DFT results

zinc-blende CSi, (110) surface, H-capped slab of thickness 15.5 Å by LDA => ionization energy 5.22 eV
Ag2Ga2TeSe3 (Fmm2), Pb substituting for Ga, 1 in 8 by PBE+D3(BJ) => computed gap between the highest occupied and lowest unoccupied levels 0.000 eV
monoclinic HfSi2Ti (P2_1/m, No. 11) by r2SCAN => density of states within about 0.2 eV of the Fermi energy 0.260 states/eV per atom
orthorhombic C2GeSi3 (C222_1, No. 20), (110) surface, thickness t = 9.1 Å by LDA => CBM depth below vacuum 4.37 eV
orthorhombic GeO4Zr (Cmmm, No. 65), (100) surface, thickness t = 13.1 Å by r2SCAN => computed smallest direct gap 1.629 eV
orthorhombic O4TiZr (P2_12_12, No. 18), (010) surface, thickness t = 10.3 Å by PBE => ionization energy 6.70 eV
AlGaTe2, 2D form by HSE06@PBE => ionization energy 5.29 eV
InS (P63/mmc) by PBE+D3(BJ) => unit-cell parameter a 3.876 angstrom, unit-cell parameter c 16.16 angstrom, calculated density 4.640 g/cm³, ⟨dNN⟩ 2.531 angstrom, average interlayer spacing 8.080 angstrom [measured: InS (Pnnm): density 5.18 g/cm³]
hexagonal NTa (P-62m, No. 189), (10-10) surface, thickness t = 6.0 Å by optB88-vdW (remark: doubtful: it includes the strain energy of another functional's geometry) => surface energy 3.63 J/m2
hexagonal HfN2W (P-6m2, No. 187) by PBEsol => enthalpy of formation -1.12 eV atom⁻¹
tetragonal CaHfO6PbTi (I-4, No. 82) by SevenNet-l3i5+D3(BJ) (machine-learned potential) => enthalpy of formation -2.90 eV atom⁻¹
trigonal S2SeSn2Te (P3m1, No. 156), Sb_Te, site fraction 1/4 by MACE-MPA-0 (machine-learned potential) (remark: doubtful: it includes the strain energy of another functional's geometry) => energy of substitution 0.29 eV
Ta2O5 (C2/m), (001) surface, 6.9 Å film by PBEsol => surface energy 0.68 J/m2
rhombohedral Bi2Se3 (R-3m, No. 166), 2D form, layer count 2 by r2SCAN => CBM depth below vacuum 5.03 eV
Al3As2P (Cmc21) by PET-OMat-S (machine-learned potential) => bulk modulus B 71 GPa
příbramite (CuSbSe2) (Pnma), (010) surface, 6.1 Å film by PBE => CBM depth below vacuum 4.22 eV [measured: CuSbSe2 (Pnma): electron affinity 3.84 eV (hydrazine solution-processed film, from valence band edge plus gap)]
Nb2O5 (Pmmn), (010) surface, 19.5 Å film by PBEsol => surface energy 0.79 J/m2
monoclinic N8NbTi7 (C2/m, No. 12), V_N^{0} (site 3 of 4), simulation box of 32 atoms by optB88-vdW => density of states within about 0.4 eV of the Fermi energy 0.424 states/eV per atom
tetragonal Hg2MgTe3 (I-4m2, No. 119), (100) surface, thickness t = 6.9 Å by PBEsol => ionization energy 5.08 eV
γ-InSe, 2D form, layer count 3 by HSE06 => computed smallest direct gap 1.532 eV [measured: bulk InSe (rhombohedral, R3m): smallest direct gap 1.35 eV]
monoclinic AlGaInN4Y (Cm, No. 8) by PET-OMAD-S (machine-learned potential) => average volume per atom 13.7 Å^3/atom
Ni, Al_Ni, site fraction 1/27 by PBEsol => density of states within about 0.4 eV of the Fermi energy 1.444 states/eV per atom, spin polarisation near the Fermi level -60.26 %, max. atomic spin moment ms 0.636 μB
trigonal Al3N4Sc (P3m1, No. 156), Pb_Al (site 1 of 3), site fraction 1/12 by LDA => computed width of the largest electronic gap close to EF 1.747 eV, computed gap between the highest occupied and lowest unoccupied levels 0.000 eV
trigonal BeSe2Zn (P3m1, No. 156), Br_Se (next to 3 Be and 1 Zn), site fraction 1/18 by PBE => unit-cell parameter a 3.874 angstrom, unit-cell parameter c 6.418 angstrom, ⟨dNN⟩ (dopant site, 4-fold coordination) 2.633 angstrom, relative variation of the volume per atom 1.918 %